{"formula": "ZnSnO3 (amorphous)", "case": "one H2 molecule, at one cell's bottleneck, centred 1.66 Å from the nearest atom of the undisturbed glass, closest contact H to O 1.68 Å", "xc": "r²SCAN on r²SCAN+rVV10 geometries", "remark": "not checked against measurements; a learned potential made the glass; for the intact gas, which may also react with the glass; the gas reacts beyond the saddle; the energy may include a settling of the glass; a lower path may be missing; a lower site may be missing", "barrier to diffusion (highest point of the easiest path through the glass, relative to the lowest site) [eV]": 1.45}
{"formula": "HfAl2O5 (amorphous)", "case": "one Kr atom", "xc": "r²SCAN+rVV10", "remark": "not checked against measurements; a learned potential made the glass; in some cells one of the path's saddles is unconfirmed, so the barrier may be too low, or a lower path may be missing, or counted from a lower form of the glass", "barrier to diffusion (highest point of the easiest path through the glass, relative to the lowest site, median over 5 cells) [eV]": 4.31, "barrier to diffusion with zero-point energy (highest point of the easiest path through the glass, relative to the lowest site, median over 5 cells) [eV]": 4.31}
{"formula": "amorphous Hf2Si2O5N2", "case": "one triplet O2 molecule, at one cell's bottleneck, in a ring of 2 Hf, 4 Si, 2 N and 4 O atoms, centred 1.84 Å from the nearest atom of the undisturbed glass, closest contact O to O 2.32 Å", "xc": "r²SCAN on r²SCAN+rVV10 geometries", "remark": "not checked against measurements; a learned potential made the glass; the search can miss sites where the gas takes an electron or reacts; for the intact gas, which may also react with the glass; the gas is partly an ion, which semilocal DFT favours; some of the gas's spin passes to the glass", "barrier to diffusion (highest point of the easiest path through the glass, relative to the lowest site) [eV]": 2.39}
{"formula": "TiSi2O6 (amorphous)", "case": "one NO molecule", "xc": "r²SCAN on r²SCAN+rVV10 geometries", "remark": "not checked against measurements; a learned potential made the glass; the search can miss sites where the gas takes an electron or reacts; in some cells counted from a lower form of the glass, or the top is approximate, as no saddle converged", "barrier to diffusion (highest point of the easiest path through the glass, relative to the lowest site, median over 5 cells) [eV]": 1.11}